Q: What does r2SCAN give for a molecule of O<sub>2</sub> occupying an interstice of an amorphous InGaZnO<sub>4</sub> network quenched at 3 kelvin per picosecond (charge 0, as a triplet O2 molecule, with O bonded to Zn at 2.43 Å, and O bonded to no metal) (remark: a learned potential made the glass)?
A: The O-O bond length is 1.220 Å, the highest harmonic wavenumber of the defect's atoms, with the host held is 1463 cm-1 and the mean Bader charge of that O is -0.09 e.